magnesium copper arsenide MgCuAs (#156) by r²SCAN+rVV10 (remark: doubtful: the average over energy may be far from the value at the Fermi level itself, and can even change the other way) => density of states within about 0.4 eV of the Fermi level 0.130 states/eV per atom
intermetallic MgScRh$_4$ (#216) by DFT (r2SCAN) => density of states within about 0.4 eV of the Fermi level 0.782 states/eV per atom